| Crystal | Symmetry | System | Functional | εs |
|---|---|---|---|---|
| ZnCdMg2O4 | Pm, No. 6 | uniaxial strain ∥ [100]: +0.8% | PBEsol | 8.0 |